Calculations on Ba₄Cu(010) surface (Cmce) with r²SCAN+rVV10 yield a work function of 2.42 eV.

With DFT (r2SCAN), we obtain for Ta₅Mo₄Fe(001) surface (P4/mmm) a work function of 4.13 eV.